DFT results

When CdZn2O3 (P63mc) is calculated with DFT (PBE), the volume is 13.8 Å³ per atom. We ran DFT (PBEsol) on GaAlB2N4 (P3m1, trigonal) and found that its volume is 8.4 Å³ per atom.